LAK on r2SCAN geometries predicts that a Ga atom (neighbours O at 1.84, 1.84 and 2.02 Å; nearest metal Zn at 2.78 Å; 2.04 Å from the defect) with the most spin in its sphere at an O vacancy (charge +1; the missing O was bonded to 1 In, 1 Ga and 2 Zn; nearest metals Zn at 1.9 Å, Ga at 2.0 Å, In at 2.5 Å, Zn at 2.9 Å and Ga at 3.7 Å) in a-InGaZnO4 (cooling rate 3 K/ps) (remark: a learned potential made the glass; this form is never the stable one in HSE06) has a s-like net spin within the atom's PAW radius of 0.160 electrons, a p-orbital spin population in the atom's PAW sphere of 0.120 electrons and a local d spin magnetization in the PAW sphere of 0.000 electrons.